Calculated properties

| Compound | Space group | Case | Method | Calculated bandgap energy [eV] |
|---|---|---|---|---|
| (0 0 1) VNbSe4 surface | P2_1/c | 11.5 Å thick | HSE06 | 0.0 |